{"formula": "Li3Ga2", "sg": "R-3m, No. 166", "xc": "DFT-r2SCAN", "density of states within about 0.2 eV of the Fermi level [states/eV per atom]": 0.174}